DFT results

Q: What does mBEEF give for a neutral S-on-Se antisite defect (site 2 of 6) in NbMo₃S₂Se₆ [Cm] (24-atom cell, from the pure elements) (remark: doubtful: it includes the strain energy of another functional's geometry)?
A: The formation energy is -0.42 eV.

Task: estimate the r2SCAN result for the (100) surface plane of Cs₃AuGe₄ (cesium gold germanide) [Pmmn] (14.2 Å film).
Answer: electron affinity 1.74 eV

Task: estimate the r2SCAN result for Li on the Si site in α-quartz silica [P3₂21] (16.7% Li).
Answer: lattice constant a 4.906 Å

Task: estimate the HSE06 result for Ag on the Mg site in MgYAu₂ intermetallic [P6₃/mmc] (1 in 8).
Answer: density of states within about 0.4 eV of the Fermi level 0.452 states/eV per atom

Q: What does MVS give for the (11-20) surface of CaPtZn2 [R3m] (8.7 Å film)?
A: The work function is 3.56 eV.

Task: estimate the r2SCAN0 result for Ba₃Al₂O₆ (barium aluminum oxide) [I4/mmm].
Answer: computed band gap 3.98 eV

Q: What does r2SCAN give for Na on the Cu site in chalcopyrite copper aluminum diselenide (1 in 8)?
A: The lattice constant a is 5.663 Å, the lattice constant c is 11.05 Å, the mean distance from the doped site to its 4 nearest neighbours is 2.657 Å and the change in volume per atom is 2.448 %.

Task: estimate the r2SCAN result for the neutral Y vacancy (site 3 of 3) in LaY₅Al₄ intermetallic [P4/mmm] (40-atom cell).
Answer: density of states within about 0.4 eV of the Fermi level 0.686 states/eV per atom

Q: What does PBEsol+DMFT give for the neutral La vacancy in LaMn₂Al₂C (lanthanum manganese aluminum carbide) [P4/mmm] (24-atom cell)?
A: The largest lasting moment of a d shell in the paramagnet is 1.248 μB and the largest instantaneous moment of a d shell is 2.282 μB.

Q: What does r2SCAN give for the (010) surface plane of PtNiCu₃ intermetallic [Imm2] (5.3 Å film)?
A: The surface energy is 1.93 J/m2.

Task: estimate the r2SCAN result for the (100) surface plane of Zr₂VSi₂ (zirconium vanadium silicide) [P4/mbm] (6.6 Å film).
Answer: mean distance to the nearest neighbour 2.566 Å, distance between the film's outermost nuclei 5.418 Å and shortest distance between two atoms 2.405 Å

Q: What does HISS give for the neutral S vacancy (next to 1 Cr and 2 In) in a sheet of InCrS₃ (indium chromium sulfide) (20-atom cell) (remark: doubtful)?
A: The electron affinity is 5.21 eV.

Task: estimate the PBEsol result for the (110) surface plane of UCo intermetallic [I2₁3] (13.2 Å film).
Answer: work function 3.49 eV

Q: What does AM05 give for the (11-20) surface of LaZnAsN [R3m] (5.9 Å film)?
A: The density of states within about 0.2 eV of the Fermi level is 0.836 states/eV per atom.

Q: What does r2SCAN+SOC give for the neutral Ca vacancy in CaPtAuAl₂ intermetallic [P4/nmm] (30-atom cell, from the pure elements) (remark: doubtful: it includes the strain energy of another functional's geometry)?
A: The formation energy is 3.33 eV.

Task: estimate the PET-OMAD-S (machine-learned potential) result for YHf₄Ru₅ intermetallic [P4/mmm].
Answer: lowest optical phonon at the zone centre (negative if imaginary) 43.52 cm⁻¹